DFT results

At the PBE level, a sheet of SnNb2Se6 shows a work function of 5.1 eV.
According to r²SCAN, a sheet of tantalum tungsten selenide TaWSe4 (+4.8% uniaxial strain along a shortest lattice vector) has a work function of 5.5 eV.
According to PBEsol, a sheet of Ge3S2SeTe3 (remark: doubtful) has a work function of 5.1 eV.
At the PBEsol level, a sheet of MnFeSSe (remark: doubtful) shows a work function of 4.5 eV.
At the rev-vdW-DF2 level, a sheet of MgS3Si (remark: doubtful) shows a work function of 5.1 eV.
According to PBE, a sheet of ordered Zr0.5Ti0.5Te0.75Se1.25 has a work function of 5.0 eV.
At the r²SCAN level, a sheet of CuGaSeTe (remark: doubtful) shows a work function of 4.9 eV.
At the PBEsol level, a sheet of HfZrSe4 (on the lattice of HfZrS4) shows a work function of 5.2 eV.